Calculated properties

compound & symmetry & system & theory & result \\
\hline
Ag2SnGeBr6 & R3 & -4.5% uniaxial strain along [0001] & DFT-r2SCAN & volume 31.8 A^3/atom \\
MgSiPAs & I2_12_12_1 & - & DFT-PBEsol & volume 22.0 A^3/atom \\
CdHg2Cu2Te5 & R3m & - & SOGGA11 & volume 32.3 A^3/atom \\
A15 Cr3Pt & Pm-3n & at 1.5 GPa & DFT-PBEsol & calculated E_gap 0.00 eV \\